DFT results

formula & space group & system & functional & result \\
\hline
MgCd$_{4}$ZnO$_{6}$ & Pm, monoclinic & - & PBEsol0 & shear modulus (Hill average) 20.53 GPa; Young's modulus (Hill average) 57.57 GPa; highest zone-centre vibration of the computed cell 640.8 cm⁻¹; energy of mixing from Mg5ZnO6 and Cd5ZnO6 in the P-4m2 structure 6.853 meV/atom; Poisson's ratio (Hill average) 0.402; longitudinal speed of sound in a polycrystal 4.995 km/s \\
RbMgSb & P4/nmm, tetragonal & at 1 GPa & DFT-PBEsol & lowest optical phonon at the zone centre (negative if imaginary) 64.47 cm⁻¹ \\
Pd$_{2}$CuIn & P4/mmm, tetragonal & - & DFT-r2SCAN & density 10.65 g/cm³; mean distance to the nearest neighbour 2.747 Å; lattice constant a 4.056 Å; lattice constant c 3.707 Å; mean distance from the Pd site to its 12 nearest neighbours 2.787 Å \\
CaPtAuIn & R3m, rhombohedral & on the lattice of SrPtAuIn & r2SCAN-L & density of states within about 0.2 eV of the Fermi level 0.480 states/eV per atom; mean Fermi velocity 7.071 10⁵ m/s \\